HgCdTe₂ (Pmn2₁) was studied in Stillinger-Weber (force field), where its energy of mixing from CdTe and HgTe in the P42/mnm structure equals -0.613 meV/atom. Cd3HgTe4 (Amm2) was studied in Stillinger-Weber (force field), where its energy of mixing from CdTe and HgTe in the P42/mnm structure equals -0.338 meV/atom.